Simulation summary

1. TiP-type ZrAs (P63/mmc): DFT-HSE06 DOS within ~0.2 eV of E$_F$ 0.255 states/eV per atom
2. Ag3 Ni2 Rh1 (P4/mmm, tetragonal): PBEsol+SOC DOS within ~0.2 eV of E$_F$ 1.405 states/eV per atom, maximum local spin moment 0.546 μ_B, maximum magnitude of the site-projected orbital moment 0.056 μ_B
3. AlB2-type ZrB$_2$, (10$\bar{1}$0)-plane biaxial strain: -1%: SCAN DOS within ~0.2 eV of E$_F$ 0.098 states/eV per atom, total energy per atom referenced to zero strain 3.972 meV/atom, average of the two in-plane principal stresses (tension taken as positive) -6.402 GPa
4. Al1 N1 Ti2 (P6$_3$/mmc, hexagonal), [0001]–[11$\bar{2}$0] shear strain: +3.38%: SCAN+rVV10 DOS within ~0.2 eV of E$_F$ 0.433 states/eV per atom, total energy per atom referenced to zero strain 5.853 meV/atom, σ$_{shear}$ 4.736 GPa
5. Ag1 Al2 Ni1 Ru1 (I4mm, tetragonal), +2.25% (001) biaxial strain, out-of-plane dimension fixed: DFT-PBEsol DOS within ~0.2 eV of E$_F$ 0.423 states/eV per atom, unscreened plasma energy averaged over polarisation directions 4.802 eV, in-plane Drude plasma frequency 5.000 eV, Drude plasma frequency for light polarized along c 4.379 eV, ρ$_{0λ}$ averaged over transport directions 12.19 10⁻¹⁶ Ω m², ab-plane ρ × λ 10.86 10⁻¹⁶ Ω m²
6. Pb4GeSn3 (Amm2), -2.4% biaxial strain in the (010) plane: DFT-r2SCAN DOS within ~0.2 eV of E$_F$ 0.147 states/eV per atom, total energy per atom referenced to zero strain 9.820 meV/atom, average of the two in-plane principal stresses (tension taken as positive) -1.755 GPa
7. Zr2AgAl2 (P4/mbm): N12 DOS within ~0.2 eV of E$_F$ 0.463 states/eV per atom
8. BaCrF6 (R-3m): DFT-r2SCAN (remark: doubtful: the run may have ended in a false, metastable or unconverged electronic or spin state) DOS within ~0.2 eV of E$_F$ 0.635 states/eV per atom, degree of spin polarisation around E$_F$ 100 %